Simulation summary

With r2SCAN+rVV10, we obtain for the etch step (*Ge)2(*GeH)Ge(OH) + HBr(g) → (*Ge)(*GeH)GeBr(OH) + *GeH (HBr breaking the Ge-Ge back bond) on (100)-oriented germanium (2×1 surface, 1 OH + 1 H on each dimer, all OH on one side of the dimer row) (reacting Ge with initial Ge–O 1.80 Å and Ge–Ge 2.44, 2.45, 2.52 Å, 2.44 Å bond cleaved, 1.28 nm² supercell) an outward dipole difference per cell, μ_final − μ_initial, between the surfaces after and before the step, with any gaseous product desorbed of -0.22 e Å.
With r2SCAN+rVV10, we obtain for the reaction Si-H* + Zr(NMe2)4 → Si-NMe2* + ZrH(NMe2)3 (ligand's swap with surface hydrogen) on Si(100)-2×1 fully terminated by H–Si–Si–H dimers (computational cell spanning 1.18 nm^2) a shift in the cell's dipole toward the vacuum after the step and purge of any gaseous product, referenced to the pre-step surface of 0.19 e Å.
Calculations on the etch step (*N)2SiF2 + HF(g) + NH3(g) → (*N)SiF3 + *NH + NH3(g) (HF breaking the Si-N back bond, with NH3 as the proton's relay; once the site has reacted with 1 HF; the site also has a dative bond to *NH2) on β-Si3N4(0001) with 6.0 × 10¹⁴ F/cm² and 6.0 × 10¹⁴ NH/cm² (lateral cell size: 1.50 nm²) with r2SCAN+rVV10 (remark: other bonds change too) yield an outward dipole difference per cell, μ_final − μ_initial, between the surfaces after and before the step, with any gaseous product desorbed of 0.03 e Å.